DFT results

Calculations on the reaction RuO4 → RuO4* (in which the surface's Si-N bond parts) on amorphous Si3N4 film surface with NH2 and NH site densities of 4.3 and 4.3 nm⁻², respectively (1.16 nm² cell, gas at 10 Pa) with transition-state theory on r²SCAN+rVV10 (remark: this method missed its lab check on sticking probabilities; an electron probably moves on adsorption; an unconfirmed saddle; its edge-sharing tetrahedra may be unusually reactive; its electronic state is in doubt; one patch of a glass that a learned potential made; the slab has a lower form; with estimated vibrations) yield a Arrhenius activation energy of the reaction from the adsorbed state (250 °C) of 1.45 eV, a log10 of the prefactor of the reaction from the adsorbed state in s⁻¹ (250 °C) of 13.8 and a log10 of the rate constant of the reaction from the adsorbed state in s⁻¹ (250 °C) of -0.2.